First-principles data

formula; symmetry; system; theory; result; lab value
YIr₃Si₂; P6/mmm; -; PBEsol; D(E) averaged from about 0.2 eV below to about 0.2 eV above EF 0.314 states/eV per atom; -
CaAg₂Si₂; I4/mmm; +2.4% biaxial strain parallel to (100), zero out-of-plane strain; PBEsol; "D(E) averaged from about 0.2 eV below to about 0.2 eV above EF 0.288 states/eV per atom; energy relative to the unstrained structure 14.08 meV per atom; avg. in-plane stress (+ = tension) 4.735 GPa"; -
Co2Rh3Al4; Pmmm; -; PBEsol; "D(E) averaged from about 0.2 eV below to about 0.2 eV above EF 0.704 states/eV per atom; spin polarisation of the electronic states near the Fermi level -50.41 %; highest spin moment of any atom 1.726 Bohr magnetons"; -
L10 NiFe; P4/mmm; +3.38% [100]/[001] shear strain; LDA; "D(E) averaged from about 0.2 eV below to about 0.2 eV above EF 0.717 states/eV per atom; Fermi-surface average of vF 4.101 10⁵ m/s; spin polarisation of the electronic states near the Fermi level -19.01 %; highest spin moment of any atom 2.409 Bohr magnetons"; unstrained Fe0.5Ni0.5 (alloy, Fm-3m): ordered moment 2.54 μB (single crystal, for Fe, 300 K, disordered, neutron scattering)
RhCu7; Fm-3m; +1% biaxial strain in the (001) plane; r2SCAN+rVV10; "D(E) averaged from about 0.2 eV below to about 0.2 eV above EF 0.430 states/eV per atom; energy relative to the unstrained structure 0.956 meV per atom; avg. in-plane stress (+ = tension) 1.272 GPa"; -
MoAs2; Cmc21; +2% biaxial strain in the (001) plane; AM05; D(E) averaged from about 0.2 eV below to about 0.2 eV above EF 0.222 states/eV per atom; -
Co₂Cu₂GaSb; P6̄m2; -; r²SCAN; D(E) averaged from about 0.2 eV below to about 0.2 eV above EF 0.696 states/eV per atom; -
Ta3Nb2Ru3; Cmmm; -; PBEsol; D(E) averaged from about 0.2 eV below to about 0.2 eV above EF 0.698 states/eV per atom; -